Computed values

Compound; Symmetry; Case; Functional; Remark; Result
hexafluorobutadiene adsorbed on AlN(0001), with NH2 on three in four of the top Al atoms and NH3 on the rest; -; coverage 1.00 per nm², reacted: split into C4HF5 (with H from the surface, on N) and F (unbound), 1 C-F bond opened; r2SCAN+rVV10; "not checked against measurements; the slab has an unscreened polarization field; other products may be lower"; reactive adsorption energy from the gas (negative if exothermic) -2.57 eV
c-boron monophosphide; -; interstitial Cu (Cuᵢ), charge state +1; r²SCAN; -; on-site force constant of Cu (in any direction) 8.9 eV/Å²
reaction Ti(N(CH3)2)2Cl2* + H* → Ti(N(CH3)2)2Cl* + HCl* on Si-terminated C54-TiSi2(111); -; -; rev-vdW-DF2; -; "Ti-Cl distance in the transition state (breaking bond) 3.54 Å; Cl-H distance in the transition state (forming bond) 1.36 Å; magnitude of the transition state's imaginary frequency (rigid slab) 71 cm-1; net Bader charge on the adsorbate in the transition state -0.70 e; zero-point correction to the forward barrier -0.05 eV"
amorphous indium gallium zinc oxide with an atomic ratio of In:Ga:Zn = 1:1:4; -; "O atom (bonded to 1 Ga and 3 Zn; 3.00 Å from the defect) at an O vacancy holding two H (charge 0; as two H on metals; the missing O was bonded to 1 Ga and 2 Zn; nearest metals Zn at 1.8 Å, Zn at 1.9 Å, Ga at 2.4 Å, Zn at 3.3 Å and Ga at 3.3 Å)"; r²SCAN; "not checked against measurements; a learned potential made the glass; with the core hole its sign may differ"; "initial-state O 1s binding-energy shift (relative to its element's mean in the defect-free film) -0.42 eV; initial-state O 1s binding-energy shift (relative to the same atom without the defect) -0.04 eV"
vanadium disilicide; P6₂22, #180; free-standing (0001) slab, 0.42 nm thick,, 2 monolayers; RPBE on rescaled r2SCAN geometries; -; density of states at the Fermi level 0.275 states/(eV atom)
TiN(100) (clean surface); -; "H2O adsorbed on a full inhibitor layer of acetylacetone (enol) (bound by Hacac → C5H7O2* + ½ H2; 3.4 per nm²), 1.78 nm² supercell"; transition-state theory on optB88-vdW//r2SCAN+rVV10; r2SCAN+rVV10 missed its lab check on layers' densities and losses; "Arrhenius activation energy of molecular desorption (250 °C) 0.96 eV; log10 of the rate constant of molecular desorption in s⁻¹ (150 °C) 5.5; log10 of the rate constant of molecular desorption in s⁻¹ (250 °C) 7.7; log10 of the rate constant of molecular desorption in s⁻¹ (350 °C) 9.2; log10 of the rate constant of molecular desorption in s⁻¹ (450 °C) 10.2"
clean (0001) facet of Ru; -; "reaction PhCOOH → C7H5O2* + H* (by O-H scission; PhCOOH = benzoic acid), 1.01 nm² supercell"; r2SCAN+rVV10; -; Bader charge of the reacting H atom at the transition state 0.22 e
β-trisilicon tetranitride; -; Si-on-N antisite defect (SiN), ground-state structure at each charge state q; DD-r2SCAN; "the supercell may bias an open shell's anisotropy; not checked against measurements"; "lowest principal value of the elastic dipole (positive if it expands the crystal) (charge +2, Fermi level at the valence band top) 3.9 eV; middle principal value of the elastic dipole (positive if it expands the crystal) (charge +2, Fermi level at the valence band top) 29.7 eV; highest principal value of the elastic dipole (positive if it expands the crystal) (charge +2, Fermi level at the valence band top) 37.3 eV"
an isolated pair of neutral Al and Mn atoms; -; lowest electronic state found; scalar-relativistic r2SCAN; -; "energy of the next electron configuration found above the lowest (0.3 Å apart) 0.36 eV; energy of the next electron configuration found above the lowest (0.35 Å apart) 0.91 eV; energy of the next electron configuration found above the lowest (0.8 Å apart) 0.34 eV; energy of the next electron configuration found above the lowest (0.9 Å apart) 0.28 eV; energy of the next electron configuration found above the lowest (1 Å apart) 0.81 eV; energy of the next electron configuration found above the lowest (1.1 Å apart) 0.65 eV"
SiH₃-covered Co/Si-terminated CoSi₂(110); -; surface cell area 1.21 nm²; RPBE//rev-vdW-DF2; not checked against measurements; "mean formation energy per adsorbate (6.6 per nm², against SiH4(g) and H2(g)) -0.15 eV; mean formation energy per adsorbate (7.4 per nm², against SiH4(g) and H2(g)) 0.06 eV; mean formation energy per adsorbate (8.2 per nm², against SiH4(g) and H2(g)) 0.21 eV; mean formation energy per adsorbate (9.9 per nm², against SiH4(g) and H2(g)) 0.58 eV"
a parallel bilayer of WSe2 midway between AbA BcB and AbA CaC stacking; -; under a vertical pressure of 0.5 GPa, sites lettered from the bottom, anions in capitals; rev-vdW-DF2; "not checked against measurements; sensitive to the choice of valence shells"; "energy (enthalpy) relative to AbA BcB stacking 19.77 meV per unit cell; interlayer spacing between the facing atomic planes 3.234 Å"
gas-phase ion-pair formation e⁻ + Zr(NH2)3(NMe2) → Zr(NH2)2(NMe2)⁺ + NH2⁻ + e⁻; -; -; ωB97M-V//ωB97X-D3(BJ); not checked against measurements; thermochemical threshold energy at 0 K 9.09 eV
Pd; Fm-3m; interstitial O, most stable site, O next to 4 Pd, O taken from H2O with release of H2; r2SCAN+rVV10 on rescaled r2SCAN geometries; "the same calculation in r2SCAN missed its lab check on heats of solution; run without spin, though r2SCAN would give the crystal moments"; "solution energy (without zero-point energy) 2.98 eV; solution energy (with zero-point energy from r2SCAN) 2.77 eV"
polar orthorhombic (Pca21) Hf0.5Zr0.5O2 with Ge on 3.12% of the cation sites and uncompensated vacancies on 3.12% of the O sites; -; stress-free, one quasi-random Zr16Hf15GeO62 cell; r2SCAN+rVV10; -; "mean Bader charge of Ge 0.36 e; mean Bader charge of Hf 2.72 e; mean Bader charge of Zr 2.67 e; mean Bader charge of O -1.35 e"
OH-terminated amorphous HfO₂ (6.7 OH nm⁻²); -; "reaction O-H* + Hf(NEtMe)4 → O-Hf(NEtMe)3* + HNEtMe (Hf(NEtMe)4 = tetrakis(ethylmethylamido)hafnium) at a full inhibitor layer of butylphosphonic acid (bound by BuPO3H2 + OH* → PC4H10O3* + H2O; 3.3 per nm²), less one molecule per cell,, 1.19 nm² supercell, gas pressure 10 Pa"; transition-state theory on HSE06-D3(BJ)//r2SCAN+rVV10; "not checked against measurements; one patch of a glass that a learned potential made; with estimated vibrations"; log10 of the rate constant of the reaction from the adsorbed state in s⁻¹ (250 °C) 3.6
H/Si(110) surface, H-covered everywhere but the reaction site; -; reaction SnH4(g) → SnH3* + H* (dissociative adsorption) at two bonded surface atoms (bare Si and bare Si), 1.25 nm² surface cell; transition-state theory on HSE06-D3(BJ)//r2SCAN+rVV10 with a ωB97M-V cluster correction; r2SCAN+rVV10 missed its lab check on barriers; "log10 of the rate of crossing the barrier in s⁻¹ (from the gas at 1 Torr, per free site, 600 °C) 4.5; log10 of the rate of crossing the barrier in s⁻¹ (from the gas at 1 Torr, per free site, 800 °C) 4.2; log10 of the rate of crossing the barrier in s⁻¹ (from the gas at 1 Torr, per free site, 1000 °C) 3.9; log10 of the rate constant of crossing the barrier in s⁻¹ (from the adsorbed state, 400 °C) 11.1; log10 of the rate constant of crossing the barrier in s⁻¹ (from the adsorbed state, 600 °C) 11.3; log10 of the rate constant of crossing the barrier in s⁻¹ (from the adsorbed state, 800 °C) 11.5"